DFT results

PBEsol run on LaSbS in P4/nmm, tetragonal finished: reflectance at 589 nm = 34.16 %, refractive index at 193 nm = 1.594, extinction coefficient at 193 nm = 2.385
r2SCAN run on TaNiGe in Pnma finished: reflectance at 589 nm = 50.22 %, refractive index at 589 nm = 3.743, extinction coefficient at 589 nm = 2.753, refractive index at 193 nm = 2.100, extinction coefficient at 193 nm = 2.207
PBEsol run on TiRuPt2Si5 in P3m1, trigonal finished: reflectance at 589 nm = 45.57 %, refractive index at 589 nm = 3.312, extinction coefficient at 589 nm = 2.397, extinction coefficient at 193 nm = 2.604
HSE06 run on AgZn2GaO4 in Aem2, orthorhombic finished: reflectance at 589 nm = 13.42 %, refractive index at 589 nm = 2.113, extinction coefficient at 589 nm = 0.268, refractive index at 193 nm = 1.996, extinction coefficient at 193 nm = 0.440
r2SCAN run on Zr4PbCdC2 in P-6m2, hexagonal finished: reflectance at 589 nm = 48.43 %, refractive index at 589 nm = 2.688, extinction coefficient at 589 nm = 2.692, refractive index at 193 nm = 2.006, extinction coefficient at 193 nm = 2.201
PBEsol run on cubic titanium disulphide in Fd-3m, cubic finished: reflectance at 589 nm = 37.65 %, refractive index at 589 nm = 2.220, extinction coefficient at 589 nm = 1.968, refractive index at 193 nm = 1.106, extinction coefficient at 193 nm = 1.824 [experiment: TiS2 (P-3m1): refractive index 3.7]
HSE06+BSE run on GeHfO3 in Pm-3m, cubic finished: reflectance at 589 nm = 25.17 %, refractive index at 589 nm = 3.014
r2SCAN run on Ni3AgIn5 in I-4m2 finished: reflectance at 589 nm = 55.97 %, refractive index at 589 nm = 2.372, extinction coefficient at 589 nm = 3.191, refractive index at 193 nm = 0.839, extinction coefficient at 193 nm = 1.892
r2SCAN run on B19 TiPt, +4.5% uniaxial strain along [010], other dimensions held finished: reflectance at 589 nm = 48.01 %, refractive index at 589 nm = 3.320, extinction coefficient at 589 nm = 2.623, refractive index at 193 nm = 1.429, extinction coefficient at 193 nm = 2.432
r2SCAN run on CaTiN2 in I41/amd, tetragonal finished: reflectance at 589 nm = 36.36 %, refractive index at 589 nm = 3.742, extinction coefficient at 589 nm = 1.015, refractive index at 193 nm = 1.612, extinction coefficient at 193 nm = 1.663
PBEsol run on CsCd4Bi3 in P4/mmm, tetragonal, on the lattice of RbCd4Bi3 finished: reflectance at 589 nm = 54.09 %, refractive index at 589 nm = 3.787, extinction coefficient at 589 nm = 3.174, refractive index at 193 nm = 0.538, extinction coefficient at 193 nm = 1.658
PBEsol run on Cd3Mg2Cu2As4 in P-3m1, trigonal finished: reflectance at 589 nm = 53.28 %, refractive index at 589 nm = 3.766, extinction coefficient at 589 nm = 3.087, refractive index at 193 nm = 0.950, extinction coefficient at 193 nm = 2.209
mBJ run on lanthanum indium oxide (LaInO3) in Pm-3m, cubic finished: reflectance at 589 nm = 15.30 %, refractive index at 589 nm = 2.283, extinction coefficient at 589 nm = 0.069, refractive index at 193 nm = 2.329, extinction coefficient at 193 nm = 1.460
r2SCAN run on TiCoSi in Pnma, orthorhombic, +2% uniaxial strain along [100] finished: reflectance at 589 nm = 55.26 %, refractive index at 589 nm = 3.732, refractive index at 193 nm = 1.716, extinction coefficient at 193 nm = 1.872
OFR2 run on TaCu in Pm-3m, cubic finished: reflectance at 589 nm = 55.24 %, refractive index at 589 nm = 3.073, extinction coefficient at 589 nm = 3.297, refractive index at 193 nm = 1.613, extinction coefficient at 193 nm = 2.221
r2SCAN run on Sr2Pt4Si3 in I-4m2, tetragonal, -2% biaxial strain in the (100) plane finished: reflectance at 589 nm = 46.90 %, refractive index at 589 nm = 2.420, extinction coefficient at 589 nm = 2.556, refractive index at 193 nm = 1.492, extinction coefficient at 193 nm = 1.610